[r²SCAN] Fe on Ga's site with added H near the interface of SiO2 on the polar faces of GaN, in the GaN, 3.2 Å away from interface 1 with SiO2, gallium face (0001) (remark: one site in one model; its depth differs with its charge; not checked against measurements): transition level above valence band of GaN (+1/0) = 0.74 eV
[PW6B95-D3(BJ)//ωB97X-D3(BJ)] abstraction reaction TiF4 + GeH3 → TiF3 + GeH3F in the gas phase (remark: the same calculation in ωB97M-V missed its lab check on transition metals' reaction enthalpies): reaction enthalpy at 298 K = 9.4 kJ/mol